We ran r2SCAN on a Ga atom (bonded to 4 O; to 5 O without the defect; 1.96 Å from the defect) at an O vacancy (charge 0; the missing O was bonded to 3 Ga; nearest metals Ga at 1.4 Å, Ga at 1.6 Å, Ga at 2.0 Å, Zn at 3.4 Å and Ga at 3.5 Å) in Ga-Zn-O in the amorphous phase (Ga:Zn at. ratio 2:1) (remark: such values missed their lab check; a learned potential made the glass) and found that its ⁷¹Ga quadrupole coupling constant (C_Q) is 37.3 MHz and its EFG asymmetry parameter η is 0.69.

When a Ga atom (bonded to 4 O at 1.81 to 1.90 Å) in amorphous In-Ga oxide (In:Ga = 1:5) (defect-free, quenched sample 7) is calculated with HSE06 on r²SCAN geometries (remark: such values missed their lab check; a learned potential made the glass), the ⁷¹Ga quadrupole coupling constant (C_Q) is 15.9 MHz.

When a Ga atom (bonded to 4 O; 2.94 Å from the defect) at interstitial H (charge -1; as H on metal; nearest metals Ga at 1.5 Å, Zn at 2.1 Å, Ga at 2.5 Å, Ga at 2.8 Å and Ga at 2.9 Å) in Ga-Zn-O in the amorphous phase (Ga:Zn at. ratio 5:1) is calculated with LAK on r²SCAN geometries (remark: such values missed their lab check; a learned potential made the glass; usually not the lowest form at this charge), the ⁷¹Ga quadrupole coupling constant (C_Q) is -15.1 MHz.

We ran LAK on r²SCAN geometries on a Ga atom (bonded to 4 O; 2.09 Å from the defect) at an O vacancy with one H 2.8 Å away (charge -1; as H on metal; the missing O was bonded to 2 Ga and 1 Zn; the metals nearest to the vacant site are Ga at 1.5 Å, Zn at 1.9 Å, Ga at 2.1 Å, Zn at 3.3 Å and Ga at 3.4 Å) in Ga-Zn-O in the amorphous phase (Ga:Zn at. ratio 1:1) (remark: such values missed their lab check; a learned potential made the glass; metals trap two of the electrons) and found that its ⁷¹Ga quadrupole coupling constant (C_Q) is 18.7 MHz.

When a Ga atom (bonded to 4 O; 3.21 Å from the defect) at an O vacancy holding two H (charge +2; as one H on metal and a hydroxyl; the missing O was bonded to 1 In, 1 Ga and 1 Zn; nearest metals Ga at 2.0 Å, In at 2.2 Å, Zn at 2.2 Å, Ga at 3.2 Å and Ga at 3.8 Å) in amorphous phase of In-Ga-Zn-O with 1:4:1 cation stoichiometry is calculated with r2SCAN (remark: such values missed their lab check; a learned potential made the glass), the ⁷¹Ga quadrupole coupling constant (C_Q) is 19.0 MHz and the EFG asymmetry parameter η is 0.22.

When a Ga atom (bonded to 5 O at 1.90 to 2.18 Å) (the higher in coupling of 2 such) in In-Ga-O in the amorphous phase (In:Ga at. ratio 1:2) (defect-free, quenched sample 4) is calculated with r2SCAN (remark: such values missed their lab check; a learned potential made the glass), the ⁷¹Ga quadrupole coupling constant (C_Q) is -10.9 MHz and the EFG asymmetry parameter η is 0.55.

We ran LAK on r²SCAN geometries on a Ga atom (bonded to 5 O; 3.62 Å from the defect) at an O vacancy with one H 3.0 Å away (charge -1; as H on metal; the missing O was bonded to 3 Ga; the metals nearest to the vacant site are Ga at 1.0 Å, Ga at 1.8 Å, Ga at 2.5 Å, Ga at 3.0 Å and Ga at 3.2 Å) in amorphous Ga2O3 (remark: such values missed their lab check; a learned potential made the glass; metals trap two of the electrons; includes a lasting rearrangement of the glass; the sign means little, as η is near 1) and found that its ⁷¹Ga quadrupole coupling constant (C_Q) is 12.6 MHz.

When a Ga atom (neighbours O at 1.82, 1.86, 1.88 and 1.91 Å; nearest metal Zn at 2.98 Å; 2.56 Å from the defect) at interstitial H (charge +1; as a hydroxyl; nearest metals Ga at 2.4 Å, Ga at 2.5 Å, Ga at 2.6 Å, In at 2.8 Å and Zn at 2.8 Å) in amorphous phase of In-Ga-Zn-O with 2:3:1 cation stoichiometry is calculated with HSE06 on r²SCAN geometries (remark: such values missed their lab check; a learned potential made the glass), the ⁷¹Ga quadrupole coupling constant (C_Q) is 36.0 MHz and the EFG asymmetry parameter η is 0.51.